Relaxed structures from a DFT study of Mn at the coincidence interface of Ru(0001) with two sheets of graphene

They can include metastable forms and reference structures, such as a clean host or a free molecule. Learned potentials proposed many of the starting structures, and made any amorphous part.

A slab (C64MnRu91, net moment 5.6 μB), relaxed in r2SCAN+rVV10 with the first 45 atoms held:
156
Lattice="9.4387 2.3355 0 -6.7419 7.0064 0 0 0 32.23" pbc="T T F"
C 0.99 0.979 9.718
C 2.339 0.591 9.763
C 3.349 1.564 9.815
C 0.652 2.34 9.763
C 9.419 2.34 9.763
C -0.696 2.728 9.815
C 8.071 2.727 9.815
C 3.01 2.925 9.8
C 1.661 3.314 9.815
C 5.372 3.507 9.839
C 4.023 3.898 9.829
C 7.733 4.089 9.8
C 6.385 4.48 9.829
C 3.686 5.261 9.839
C 6.048 5.844 9.839
C -4.065 6.236 9.815
C 4.7 6.234 9.829
C 4.363 7.597 9.8
C 3.015 7.985 9.815
C 4.696 1.176 9.93
C 7.061 1.758 9.931
C 5.709 2.147 9.916
C -1.033 4.089 9.93
C -2.381 4.481 9.916
C 1.326 4.673 9.931
C 2.339 5.649 9.916
C -2.72 5.847 9.931
C 2.005 7.013 9.93
C -0.021 5.062 10.002
C -1.71 6.819 10.002
C 0.657 7.403 10.002
C -0.358 6.428 10.066
Ru -0.355 1.76 13.117
Ru 2.34 1.753 13.117
Ru 5.035 1.762 13.11
Ru -1.71 4.089 13.11
Ru 1.001 4.087 13.111
Ru 3.694 4.088 13.114
Ru 6.385 4.1 13.114
Ru -5.756 6.429 13.117
Ru -3.065 6.421 13.111
Ru -0.358 6.428 13.096
Ru 2.343 6.426 13.11
Ru 5.028 6.424 13.114
Ru 0.99 8.775 13.111
Mn 0.971 1.041 4.453
C -0.046 0.061 6.51
C 2.328 0.648 6.51
C 4.682 1.235 6.52
C -0.385 1.431 6.508
C -1.733 1.821 6.503
C 7.037 1.818 6.52
C 1.989 2.019 6.508
C 0.632 2.411 6.511
C 4.345 2.597 6.508
C 3 2.992 6.504
C -2.064 3.182 6.51
C 6.7 3.18 6.508
C -3.412 3.569 6.506
C 5.353 3.571 6.505
C 0.295 3.772 6.517
C -1.053 4.156 6.523
C 2.658 4.35 6.51
C 1.309 4.74 6.523
C -3.746 4.93 6.51
C 5.017 4.932 6.502
C -5.094 5.313 6.504
C 3.669 5.321 6.507
C -1.388 5.516 6.533
C -2.735 5.904 6.522
C 0.971 6.1 6.533
C -0.377 6.489 6.539
C -5.431 6.675 6.508
C 3.33 6.681 6.51
C 1.982 7.071 6.522
C -3.066 7.265 6.515
C -0.714 7.851 6.531
C 1.64 8.429 6.515
Ru -1.706 2.537 15.159
Ru 0.993 2.536 15.156
Ru 3.69 2.534 15.159
Ru 6.384 2.536 15.157
Ru 9.079 2.535 15.156
Ru -3.055 4.869 15.157
Ru -0.357 4.872 15.151
Ru 2.341 4.87 15.157
Ru 5.036 4.87 15.163
Ru -4.402 7.204 15.156
Ru -1.704 7.204 15.151
Ru 0.989 7.205 15.151
Ru 3.686 7.204 15.159
Ru -0.358 1.757 17.289
Ru 2.339 1.756 17.289
Ru 5.036 1.754 17.287
Ru -1.706 4.093 17.288
Ru 0.989 4.093 17.287
Ru 3.686 4.091 17.29
Ru 6.384 4.091 17.29
Ru -5.752 6.427 17.289
Ru -3.054 6.427 17.287
Ru -0.358 6.427 17.284
Ru 2.337 6.427 17.288
Ru 5.035 6.428 17.29
Ru 0.989 8.761 17.287
Ru -1.707 2.534 19.422
Ru 0.99 2.534 19.422
Ru 3.687 2.533 19.422
Ru 6.384 2.533 19.422
Ru 9.08 2.533 19.422
Ru -3.055 4.869 19.422
Ru -0.358 4.869 19.422
Ru 2.338 4.869 19.422
Ru 5.035 4.869 19.423
Ru -4.403 7.204 19.422
Ru -1.706 7.204 19.422
Ru 0.99 7.204 19.422
Ru 3.686 7.204 19.422
Ru -0.358 1.756 21.559
Ru 2.338 1.756 21.559
Ru 5.035 1.756 21.559
Ru -1.706 4.092 21.559
Ru 0.99 4.091 21.559
Ru 3.687 4.091 21.559
Ru 6.384 4.092 21.559
Ru -5.752 6.427 21.559
Ru -3.055 6.427 21.559
Ru -0.358 6.427 21.559
Ru 2.338 6.427 21.559
Ru 5.035 6.427 21.559
Ru 0.99 8.763 21.559
Ru -1.705 2.535 23.69
Ru 0.991 2.535 23.69
Ru 3.688 2.535 23.69
Ru 6.385 2.534 23.69
Ru 9.082 2.535 23.69
Ru -3.054 4.87 23.69
Ru -0.357 4.87 23.69
Ru 2.34 4.87 23.69
Ru 5.036 4.87 23.689
Ru -4.402 7.205 23.69
Ru -1.705 7.205 23.69
Ru 0.991 7.206 23.69
Ru 3.688 7.206 23.69
Ru -0.358 1.757 25.734
Ru 2.339 1.757 25.734
Ru 5.036 1.757 25.734
Ru -1.706 4.093 25.734
Ru 0.991 4.093 25.734
Ru 3.688 4.093 25.734
Ru 6.384 4.093 25.734
Ru -5.751 6.428 25.734
Ru -3.054 6.428 25.734
Ru -0.358 6.428 25.734
Ru 2.339 6.428 25.734
Ru 5.036 6.428 25.734
Ru 0.991 8.764 25.734

A slab (C64MnRu91, net moment 5.6 μB), relaxed in r2SCAN+rVV10 with the first 45 atoms held:
156
Lattice="9.4387 2.3355 0 -6.7419 7.0064 0 0 0 32.23" pbc="T T F"
C 0.99 0.979 9.718
C 2.339 0.591 9.763
C 3.349 1.564 9.815
C 0.652 2.34 9.763
C 9.419 2.34 9.763
C -0.696 2.728 9.815
C 8.071 2.727 9.815
C 3.01 2.925 9.8
C 1.661 3.314 9.815
C 5.372 3.507 9.839
C 4.023 3.898 9.829
C 7.733 4.089 9.8
C 6.385 4.48 9.829
C 3.686 5.261 9.839
C 6.048 5.844 9.839
C -4.065 6.236 9.815
C 4.7 6.234 9.829
C 4.363 7.597 9.8
C 3.015 7.985 9.815
C 4.696 1.176 9.93
C 7.061 1.758 9.931
C 5.709 2.147 9.916
C -1.033 4.089 9.93
C -2.381 4.481 9.916
C 1.326 4.673 9.931
C 2.339 5.649 9.916
C -2.72 5.847 9.931
C 2.005 7.013 9.93
C -0.021 5.062 10.002
C -1.71 6.819 10.002
C 0.657 7.403 10.002
C -0.358 6.428 10.066
Ru -0.355 1.76 13.117
Ru 2.34 1.753 13.117
Ru 5.035 1.762 13.11
Ru -1.71 4.089 13.11
Ru 1.001 4.087 13.111
Ru 3.694 4.088 13.114
Ru 6.385 4.1 13.114
Ru -5.756 6.429 13.117
Ru -3.065 6.421 13.111
Ru -0.358 6.428 13.096
Ru 2.343 6.426 13.11
Ru 5.028 6.424 13.114
Ru 0.99 8.775 13.111
Mn -0.054 5.137 4.495
C -0.052 0.057 6.487
C 2.307 0.641 6.486
C 4.665 1.228 6.522
C -0.39 1.417 6.489
C -1.739 1.807 6.502
C 7.027 1.812 6.523
C 1.972 2.002 6.489
C 0.624 2.385 6.494
C 4.33 2.588 6.507
C 2.983 2.975 6.502
C -2.081 3.166 6.515
C 6.689 3.172 6.508
C -3.426 3.56 6.513
C 5.341 3.561 6.508
C 0.287 3.747 6.532
C -1.07 4.138 6.544
C 2.652 4.337 6.516
C 1.305 4.726 6.544
C -3.763 4.922 6.511
C 5.004 4.922 6.506
C -5.109 5.313 6.498
C 3.658 5.313 6.513
C -2.757 5.899 6.526
C -5.446 6.675 6.484
C 3.321 6.675 6.511
C 1.976 7.07 6.527
C -3.088 7.26 6.512
C -0.729 7.85 6.54
C 1.634 8.429 6.513
C -1.409 5.509 6.556
C 0.965 6.097 6.556
C -0.392 6.489 6.564
Ru -1.706 2.537 15.159
Ru 0.993 2.536 15.156
Ru 3.69 2.534 15.159
Ru 6.384 2.536 15.157
Ru 9.079 2.535 15.156
Ru -3.055 4.869 15.157
Ru -0.357 4.872 15.151
Ru 2.341 4.87 15.157
Ru 5.036 4.87 15.163
Ru -4.402 7.204 15.156
Ru -1.704 7.204 15.151
Ru 0.989 7.205 15.151
Ru 3.686 7.204 15.159
Ru -0.358 1.757 17.289
Ru 2.339 1.756 17.289
Ru 5.036 1.754 17.287
Ru -1.706 4.093 17.287
Ru 0.989 4.093 17.287
Ru 3.686 4.091 17.29
Ru 6.384 4.091 17.29
Ru -5.752 6.427 17.289
Ru -3.054 6.427 17.287
Ru -0.358 6.427 17.284
Ru 2.337 6.427 17.287
Ru 5.035 6.428 17.29
Ru 0.989 8.761 17.287
Ru -1.707 2.534 19.422
Ru 0.99 2.534 19.421
Ru 3.687 2.533 19.422
Ru 6.384 2.533 19.422
Ru 9.08 2.533 19.422
Ru -3.055 4.869 19.422
Ru -0.358 4.869 19.422
Ru 2.338 4.869 19.422
Ru 5.035 4.869 19.423
Ru -4.403 7.204 19.422
Ru -1.706 7.204 19.422
Ru 0.99 7.204 19.422
Ru 3.686 7.204 19.422
Ru -0.358 1.756 21.559
Ru 2.338 1.756 21.559
Ru 5.035 1.756 21.559
Ru -1.706 4.092 21.559
Ru 0.99 4.091 21.559
Ru 3.687 4.091 21.559
Ru 6.384 4.092 21.559
Ru -5.752 6.427 21.559
Ru -3.055 6.427 21.559
Ru -0.358 6.427 21.559
Ru 2.338 6.427 21.559
Ru 5.035 6.427 21.559
Ru 0.99 8.763 21.559
Ru -1.705 2.535 23.689
Ru 0.991 2.535 23.689
Ru 3.688 2.535 23.689
Ru 6.385 2.534 23.689
Ru 9.082 2.535 23.689
Ru -3.054 4.87 23.689
Ru -0.357 4.87 23.69
Ru 2.34 4.87 23.689
Ru 5.036 4.87 23.689
Ru -4.402 7.205 23.689
Ru -1.705 7.205 23.69
Ru 0.991 7.206 23.69
Ru 3.688 7.206 23.689
Ru -0.358 1.757 25.734
Ru 2.339 1.757 25.734
Ru 5.036 1.757 25.734
Ru -1.706 4.093 25.734
Ru 0.991 4.093 25.734
Ru 3.688 4.093 25.734
Ru 6.384 4.093 25.734
Ru -5.751 6.428 25.734
Ru -3.054 6.428 25.734
Ru -0.358 6.428 25.734
Ru 2.339 6.428 25.734
Ru 5.036 6.428 25.734
Ru 0.991 8.764 25.734
